Computed values

| Crystal | Symmetry | System | Theory | Remark | Result |
|---|---|---|---|---|---|
| Ti$_{3}$NbIn$_{2}$N$_{2}$ | P3m1 | (0001)-oriented surface | the study of adsorption in HSE06 (starting from r²SCAN's structures) | - | hydrogen adsorption energy calculated with the HSE06 hybrid functional -1.26 eV |
| Ho2SnTe | I41/amd | (001) surface | the study of adsorption in HSE06 (starting from r²SCAN's structures) | - | hydrogen adsorption energy calculated with the HSE06 hybrid functional 0.22 eV |
| Ir$_{2}$NiSi | I4/mcm | (101)-oriented surface | the study of adsorption in HSE06 (starting from r²SCAN's structures) | - | hydrogen adsorption energy calculated with the HSE06 hybrid functional -0.72 eV; adsorption energy E$_{ads}$ of CO calculated with the HSE06 hybrid functional -2.366 eV; HSE06 adsorption energy difference E$_{ads}$(H) − E$_{ads}$(CO) 1.65 eV |
| Zr4Al2S | C2/m | (001) surface | the study of adsorption in HSE06 (starting from r²SCAN's structures) | - | hydrogen adsorption energy calculated with the HSE06 hybrid functional -1.46 eV |
| Ti$_{3}$V$_{2}$Si$_{3}$ | P6$_{3}$/mcm | (0001)-oriented surface | the study of adsorption in HSE06 (starting from r²SCAN's structures) | - | hydrogen adsorption energy calculated with the HSE06 hybrid functional -1.40 eV; adsorption energy E$_{ads}$ of OH calculated with the HSE06 hybrid functional -2.06 eV; HSE06 adsorption energy difference E$_{ads}$(H) − E$_{ads}$(OH) 0.66 eV |
| AlSiTe | R$\bar{3}$m | (0001)-oriented surface | the study of adsorption in HSE06 (starting from r²SCAN's structures) | at this coverage | hydrogen adsorption energy calculated with the HSE06 hybrid functional 1.53 eV |
| TlHo3Te2 | Immm | (103) surface | the study of adsorption in HSE06 (starting from r²SCAN+rVV10's structures) | - | hydrogen adsorption energy calculated with the HSE06 hybrid functional -0.27 eV |
| FeB-type YNi | - | (101)-oriented surface | the study of adsorption in HSE06 (starting from r²SCAN's structures) | - | hydrogen adsorption energy calculated with the HSE06 hybrid functional -0.77 eV; adsorption energy E$_{ads}$ of CO calculated with the HSE06 hybrid functional -2.376 eV; HSE06 adsorption energy difference E$_{ads}$(H) − E$_{ads}$(CO) 1.61 eV |